Calculated properties

Compound, Symmetry, Case, Theory, Remark, Result
carborundum, P63mc, "Ge_Si at the Si core of the basal-plane 90° Shockley partial dislocation, 4H polytype, Burgers vector 1/3⟨1-100⟩, line along ⟨11-20⟩, glide plane (0001), core structure: glide set, with the double-period reconstruction, one defect per 12.3 Å of line", r²SCAN, -, "distance between germanium and its closest atom in the bulk, charge 0 1.95 Å; Lowdin charge of Ge, bulk defect in charge state 0 0.89 e; ΔV_rel (bulk, q = 0) 3.0 Å3"
germanium interstitial in amorphous Si4O5N2, -, "charge state q = +1, lowest-energy site per supercell, averaged over supercells", r²SCAN, this method missed its lab check; a learned potential made the glass; charge or spin leaves the guest in some cells, dNN of Ge 1.96 Å